DFT results

| formula | case | method | remark | result |
|---|---|---|---|---|
| amorphous InGaZnO4 of low density (4.75 g/cm³) | In atom (bonded to 5 O; 3.48 Å from the defect) at an O vacancy holding two H (charge 0; as two H on metals; the missing O was bonded to 1 In and 3 Zn; nearest metals Zn at 1.9 Å, In at 2.0 Å, Zn at 2.1 Å, Zn at 2.9 Å and Zn at 3.1 Å) | r²SCAN | not checked against measurements; a learned potential made the glass; with the core hole its sign may differ | initial-state In 1s binding-energy shift (relative to its element's mean in the defect-free film) 0.15 eV; initial-state In 1s binding-energy shift (relative to the same atom without the defect) -0.02 eV |
| Si-terminated HfSi(210) slab with Si2Cl6 adsorbed (bulk axes b < c < a) | - | detailed balance with unit sticking on rev-vdW-DF2 | this method missed its lab check on binding energies; a pose with a barely broken bond is lower; some starts fell apart, so it may be short-lived | log10 of the desorption rate constant in s⁻¹ (200 °C) 1.2; log10 of the desorption rate constant in s⁻¹ (300 °C) 3.9; log10 of the desorption rate constant in s⁻¹ (400 °C) 5.8 |
| reaction Ru(dmbd)(CO)3* → Ru(CO)3* + dmbd* on Ru(10-15) | dmbd: 2,3-dimethylbutadiene | r2SCAN+rVV10//rev-vdW-DF2 | the same calculation in rev-vdW-DF2 missed its lab check; the path may rise further; it probably has a faster way to split; only an estimate, as no saddle converged | activation barrier from the adsorbed reactant 0.88 eV; energy of the transition state relative to the gas-phase reactant -3.89 eV |
| Si substituting for one Al atom at a depth of 4.7 Å in Al-terminated θ-CuAl2(001) | - | rev-vdW-DF2 | this method missed its lab check on pure metals | substitution energy (Si taken from solid Si, Al returned to solid Al) 0.51 eV |
| samarium-doped Hf0.5Zr0.5O2, monoclinic P21/c polymorph, 12.5% cation-site substitution, 3.12% of O sites vacant as compensation | relaxed lattice parameters and positions (zero stress), one Hf14Zr14Sm4O62 SQS, no configurational averaging | LDA | not checked against measurements | shortest edge of the pseudocubic cell 5.127 Å; middle edge of the pseudocubic cell 5.191 Å; longest edge of the pseudocubic cell 5.266 Å |
| lanthanum substituting for zinc at the 180-degree domain wall on (21-30) in wurtzite ZnO | IDB* wall with one kink per 2.5 unit cells, moving by kink propagation, q = +1, wall area per defect 89 Å² | PBEsol on r2SCAN+rVV10 geometries | not checked against measurements; uncorrected for its images' field, which can attract the wall | binding energy to the wall (positive if they attract) 0.106 eV; size of its energy difference between the two domains 0.000 eV |
| clean NiAl(110) surface | surface Al atom (bonded to 6 Ni and 3 Al, and to Cl of the adsorbate; 0.2 Å above the adsorbate-free surface's top heavy atom) beside reacted GaCl3 (split into Cl2Ga (on Al and Ni) and Cl (on Al and Ni)), surface coverage 1.08 nm⁻² | PBEsol ΔSCF on r2SCAN+rVV10 geometries | its lab check passed, but had no case like this; other products may be lower | core-level Al 2p3/2 binding-energy shift (relative to the substrate's own line) 0.50 eV |
| Zr-substituted perovskite SrTiO3 (1 Zr on Ti sites per 4 formula units) | (001) thin film with in-plane lattice fixed to that of SrMoO3, P1 symmetry, pseudocubic notation with a ≤ b | PBEsol on r2SCAN+rVV10 geometries | not checked against measurements; for one orientation of the dopants | mean Born effective charge of Sr along a 2.52 e; mean Born effective charge of Sr along b 2.52 e; mean Born effective charge of Sr along c 2.58 e; mean Born effective charge of Zr along a 6.46 e; mean Born effective charge of Zr along b 6.47 e; mean Born effective charge of Zr along c 6.54 e |